DFT results

SiH3Cl* → SiH3* + Cl* on CsCl-type RuSi(110), Ru/Si termination, 2.1 C(CH2)3 per nm² precoverage, 0.97 nm² cell, tmm: trimethylenemethane; rev-vdW-DF2 (remark: this method missed its lab check on clean surfaces' barriers; the barrier may be too high, as the path starts above the reactants' lowest state; the path may rise further; only an estimate, as no saddle converged); reverse activation barrier from the separately adsorbed products 0.61 eV; energy of the transition state relative to the gas-phase reactant -1.11 eV